When the (1 0 0) surface of intermetallic HfMoAl (Amm2) is calculated with r²SCAN, the γ_surf is 2.11 J/m².
When the (11-1) surface of Na2ZnO2 (P21/c) is calculated with r²SCAN, the γ_surf is 0.69 J/m².